Calculated properties

Compound; Space group; System; Method; Remark; Result
Ca₂LaPO₆; P2₁/c, monoclinic; -; DFT-PBEsol; -; average electron effective mass 1.00 mₑ
Fe₂NiZnP; P4/mmm, tetragonal; -; SOGGA; not the ground state; magnetic moment per atom 0.8 μB per atom
dipotassium peroxide; P6₃/mmc, hexagonal; -; DFT-PBEsol; doubtful; hole eff. mass (directional harmonic avg.) 2.453 mₑ
IrNi₆Ag; P4/mmm, tetragonal; -; DFT-r2SCAN; -; "density of states N(E) averaged over approximately EF ± 0.2 eV 0.943 states/eV per atom; spin polarization around the Fermi energy -62.02 %; largest on-site spin moment 0.937 Bohr magnetons"
chalcopyrite cadmium germanium diarsenide; -; under 2 GPa pressure; DFT-r2SCAN; -; atomic volume 25 Å³/atom
ordered W₀.₇₅Mo₀.₂₅S₁.₅Se₀.₅; P3m1, trigonal; -; rVV10; -; bulk modulus B0 57 GPa
Ba₂CoB₂O₆; R3̄m, rhombohedral; (0001) in-plane biaxial strain of +3.6%, no out-of-plane cell relaxation; DFT-PBEsol; -; "spin polarization around the Fermi energy -99.98 %; largest on-site spin moment 2.588 Bohr magnetons; strain energy 30.36 meV/atom; average in-plane stress (tensile positive) 10.63 GPa"
PtSeO₄; Cmcm, orthorhombic; at the lattice parameters of NiSeO₄; GW (G₀W₀@r2SCAN); -; theoretical energy gap 1.6 eV
InAl₅P₆; C222, orthorhombic; under biaxial strain of -0.75% in the (001) plane; PET-MAD-S 1.6+D3(BJ) (machine-learned potential); -; "strain energy 0.816 meV/atom; average in-plane stress (tensile positive) -0.871 GPa"
SnPtSe₄; C2/m, monoclinic; -; DFT-HSE06; -; "theoretical smallest valence-to-conduction band gap at the same k-point 1.625 eV; median energy of optical transitions 3.701 eV"
ordered Mg₀.₁₂₅Hg₀.₈₇₅S₀.₅Se₀.₅; P3m1, trigonal; under biaxial strain of +1.2% in the (112̄0) plane; DFT-PBEsol; -; atomic volume 27 Å³/atom
As₂S₇; P1̄, triclinic; at the lattice parameters of P₂S₇; HSE06+D3(BJ); -; theoretical smallest valence-to-conduction band gap at the same k-point 2.115 eV